Computed values

With DFT (PBEsol), we obtain for Nb3W2Mo (P2/m) a bulk modulus of 242 GPa.
With DFT (PBEsol), we obtain for InSe2Y (R3m) a bulk modulus of 41 GPa.